Crystal & Case & Method & Remark & Initial-state O 1s core-level binding energy shift relative to the O average in the defect-free film [eV] & Initial-state O 1s core-level shift (CLS) from the same atom's binding energy in the pristine structure [eV] \\
\hline
InGaZnO4 with an amorphous structure & O atom (bonded to 3 In and 1 Zn; 3.95 Å from the defect) at interstitial H (charge -1; as a hydroxyl; nearest metals Ga at 2.5 Å, In at 2.7 Å, In at 2.9 Å, In at 2.9 Å and Zn at 3.0 Å) & r²SCAN & not checked against measurements; a learned potential made the glass; it may ionize in a larger cell; metals trap two of the electrons, and in HSE06 such forms are almost never as stable as charge +1; includes a lasting rearrangement of the glass; without the cell's charged background, about 0.2 eV higher per unit of positive charge; with the core hole its sign may differ & 0.36 & 0.08 \\